First-principles data

Compound; Case; Theory; Remark; Result
clean Si(001)-2×1; "reaction AsH3(g) → AsH2* + H* (dissociative adsorption; AsH2 goes to the Si atom and H to the Ge atom) at the two atoms of one dimer (bare Si and bare Ge), 2.36 nm² cell"; r2SCAN+rVV10; this method missed its lab check on barriers; "activation barrier from the adsorbed state 0.72 eV; apparent barrier referenced to separated reactants -0.36 eV; backward reaction barrier 1.73 eV"
α-cristobalite SiO2(101) surface with 4.9 single silanols/nm²; "etch step (*O)2(*S)SiF + HF(g) + H2O(g) → (*O)2SiF2 + *SH + H2O(g) (HF breaking the Si-S back bond, with H2O as the proton's relay; S in place of one of the site's O neighbours), 1.63 nm² surface cell"; r2SCAN+rVV10; this method missed its lab check on barriers; "energy barrier from the adsorbed reactants to the transition state 0.90 eV; ΔE‡ measured from the separated reactants -0.46 eV; transition-state energy relative to the adsorbed products 0.17 eV; overall Ea (max. rise from any state to a later one, incl. desorption) 1.23 eV"
H/Si(100)-(2×1) at one H per dimer atom; "reaction Mo(PhEt)2 → Mo(PhEt)* + PhEt (with further changes of bonds; Mo(PhEt)2 = bis(ethylbenzene)molybdenum), 1.18 nm² supercell"; HSE06-D3(BJ)//r2SCAN+rVV10; "r2SCAN+rVV10 missed its lab check on barriers; a lower path may exist; an electron probably moves on adsorption; crowded by its periodic images; from a constrained structure, not a true saddle"; Ea from the adsorbed state 2.34 eV